DFT results

formula	space group	system	functional	remark	result
Zn2CdS2Te (11-20) surface	P3m1, #156	10.2 Å film	PBEsol+D3(BJ)	-	ionization potential (IP) 5.4 eV
AuZr2C	Cmcm, #63	-	GGA-PBEsol	-	cell volume per atom 16 Å³/atom
Cu2Ni3Sn2	Cm	(010) surface, 9.7 Å film	DFT-LDA	-	D(E) averaged from about 0.2 eV below to about 0.2 eV above EF 0.713 states/eV per atom
AlMo4Nb5 (101) surface	P4/mmm, #123	9.5 Å film	HSE	-	calculated energy band gap 0.0 eV
Y8Sb3Te4S	R-3m, #166	Si substituting for Sb, 1 in 6	PET-OMat-S (machine-learned potential)	-	energy of substitution 0.2 eV
CdMgS2	P-4m2, #115	neutral Cd-site vacancy, 32-atom cell	GGA-PBEsol	-	net spin magnetization integrated over the cell 2 Bohr magnetons; highest spin magnetic moment among all atomic sites 0.266 Bohr magnetons
In7Mg	Fm-3m, #225	Ca substituting for Mg, 1 in 4	HSE	-	energy of substitution -1.1 eV
Sn2GeSe3 (11-20) surface	P3m1, #156	4.1 Å film	r²SCAN	-	electron affinity 3.7 eV
GaPt2Fe (100) surface	I4/mmm, #139	3.9 Å film	r²SCAN	-	D(E) averaged from about 0.2 eV below to about 0.2 eV above EF 0.644 states/eV per atom; highest spin magnetic moment among all atomic sites 3.543 Bohr magnetons
Sn6SiO8	F-43m	Bi substituting for Si, 1 in 4	SCAN+rVV10	doubtful: it includes the strain energy of another functional's geometry	energy of substitution 7.4 eV
RhPdNi2Ge2	P4mm	neutral Ge vacancy (next to 4 Ni, 1 Pd and 4 Rh), 24-atom cell	r²SCAN	-	D(E) averaged from about 0.4 eV below to about 0.4 eV above EF 0.694 states/eV per atom
Ga3Al2P2Sb3	R3m	-	GGA-PBEsol	-	cell volume per atom 25 Å³/atom
VCaB4 (11-20) surface	P6/mmm, #191	4.5 Å film	BEEF-vdW	-	D(E) averaged from about 0.2 eV below to about 0.2 eV above EF 0.462 states/eV per atom
ZnMgSr	-	(001) surface slab, about 8 Å thick (on the ordered crystal's own axes)	N12-SX	-	calculated energy band gap 0.0 eV
ZrY2CaAs4	P2/m, #10	Ba substituting for Ca, 1 in 4	HSE	-	D(E) averaged from about 0.4 eV below to about 0.4 eV above EF 0.111 states/eV per atom
Zn2AuCa	-	(010) surface slab, about 10 Å thick (on the ordered crystal's own axes), with Mg for the outermost Ca	BEEF-vdW	-	E_vac − EF 3.9 eV
W2NbTa3C3	P3m1, #156	neutral W-site vacancy (site 1 of 2), 36-atom cell	GGA-PBEsol	-	D(E) averaged from about 0.4 eV below to about 0.4 eV above EF 0.371 states/eV per atom
Ti3MgO6 (11-20) surface	R-3, #148	10.3 Å film	SevenNet-l3i5 (machine-learned potential)	-	surface energy 1.1 J m⁻²
Ca3YZr2N6	C2/m	-	GGA-PBEsol	-	cell volume per atom 14 Å³/atom
Al2CuTi (11-20) surface	R-3m, #166	5.6 Å film	HISS	-	E_vac − EF 4.0 eV
Ga2SiS	I-42d, #122	Zn substituting for Ga, 1 in 20	DFT-LDA	doubtful	net spin magnetization integrated over the cell 0.158 Bohr magnetons; highest spin magnetic moment among all atomic sites 0.014 Bohr magnetons
HfZrS2Se2	-	Te substituting for S (next to 2 Hf and 1 Zr) in a sheet, 1 in 12	GGA-PBEsol	-	energy of substitution 1.2 eV
BiAg4Sr2Sb3	C222, #21	As substituting for Sb (4-fold site), 1 in 9	HSE	doubtful	D(E) averaged from about 0.4 eV below to about 0.4 eV above EF 0.208 states/eV per atom
Sn4Cu3Au (10-10) surface	P-3m1, #164	10.8 Å film	SevenNet-l3i5 (machine-learned potential)	-	surface energy 0.5 J m⁻²